First-principles data

DFT (r2SCAN) run on ZnTe in F4̄3m, #216, Cd_Zn at the perfect screw dislocation, b = 1/2⟨110⟩, ξ ∥ ⟨110⟩, lowest-energy core among those found, 17.3 Å of line per defect finished: shortest interatomic distance from Cd in the bulk crystal (charge state 0) = 2.79 Å, Löwdin atomic charge on Cd in the bulk (q = 0) = 1.19 e, defect-induced volume change upon relaxation in the bulk, charge 0 = 12.2 Å^3